Computed values

Q: What does r2SCAN+rVV10 give for the lanthanum gold tin telluride LaAuSnTe3 (P2_1/m)?
A: The volume per atom is 31.2 Å^3/atom.

Q: What does r2SCAN give for the Ca-Pt-Ga compound Ca3Pt4Ga7 (C2/m)?
A: The density of states at the Fermi energy is 0.34 per eV per atom.

Task: estimate the r2SCAN result for CrGe2 (Pnma).
Answer: volume per atom 15.5 Å^3/atom

Task: estimate the r2SCAN+rVV10 result for C6H18O8P2Zn (C2/c).
Answer: electron density-of-states effective mass 1.7 m0, CB effective density of states at 300 K 5.7e+19 per cm³, CB1–CB2 separation 0.92 eV, hole mass 1.5 m0, hole density-of-states effective mass 11 m0 and N_v at 300 K 9.7e+20 per cm³

Task: estimate the r2SCAN result for the calcium bismuth arsenide Ca3BiAs (Pmmn).
Answer: r²SCAN energy gap without spin-orbit interaction 0.99 eV

Q: What does r2SCAN give for La6Au2CN (P21/c)?
A: The worst-axis resistivity scaling figure of merit ρ_0 × λ is 27.1 ×10⁻¹⁶ Ω m².

Task: estimate the r2SCAN shifted to the HSE06 gap result for Zn2PCl (I-42d).
Answer: zero-frequency electronic refractive index 2.32, electronic contribution to the dielectric constant 5.39, index of refraction n for 589 nm light 2.45, long-wavelength birefringence 0.076, double refraction for 589 nm light 0.096 and V-number 13

Q: What does r2SCAN give for the titanium tin antimonide Ti5Sn2Sb (Pbam)?
A: The volume per atom is 18.7 Å^3/atom.

Q: What does r2SCAN give for the strontium palladium indium germanide Sr3PdIn3Ge2 (P-62m)?
A: The Drude plasma energy ħΩ_p is 3.09 eV, the Fermi-surface rms average of v_F is 4.93 ×10⁵ m/s, the electrical resistivity times electron MFP is 27.7 ×10⁻¹⁶ Ω m², the smallest principal plasma frequency is 2.80 eV, the maximum plasma frequency is 3.22 eV and the product of resistivity and electron mean free path along the most favourable axis is 26.8 ×10⁻¹⁶ Ω m².

Q: What does r2SCAN give for scheelite-type NaTmMo2O8 (I-4)?
A: The volume per atom is 12.2 Å^3/atom.

Task: estimate the r2SCAN result for the Sr-Ni-In compound SrNi2In3 (Cmcm).
Answer: mean Bader effective charge Q_B of Sr 1.33 e, mean Bader effective charge Q_B of Ni -0.47 e and mean Bader effective charge Q_B of In -0.13 e

When POF3 (phase not stated) is measured, the density is 1.7 g/cm³ (at the melting point).
Q: What does r2SCAN+rVV10 give for POF3 (P-3m1)?
A: The E_hull is 0.0 meV per atom, the cohesive energy E_c is 4.48 eV per atom and the crystal density is 2.48 g/cc.

Task: estimate the r2SCAN result for HfVNi2Cu2Al2 (P-4m2).
Answer: Hf 5d electron count per atom (filled states) 3.4, centroid of the occupied Hf 5d PDOS (E_F = 0) -3.13 eV, V 3d electron count per atom (filled states) 4.0, centroid of the occupied V 3d PDOS (E_F = 0) -2.25 eV, Ni 3d electron count per atom (filled states) 8.8 and centroid of the occupied Ni 3d PDOS (E_F = 0) -2.43 eV

Task: estimate the r2SCAN result for the Mg-Mn-Rh compound Mg3MnRh3 (R-3m).
Answer: density of states at the Fermi energy 0.41 per eV per atom

Q: What does r2SCAN give for Sr2Ca (I4/mmm)?
A: The perceptual lightness L* is 89, the a* value is -4, the b* (CIELAB color) is 11 and the CIELAB chroma C* is 12.

Task: estimate the r2SCAN result for Ca2LaSiN (P4/mmm).
Answer: N 2p electron count per atom (filled states) 4.5 and centroid of the occupied N 2p PDOS (E_F = 0) -2.57 eV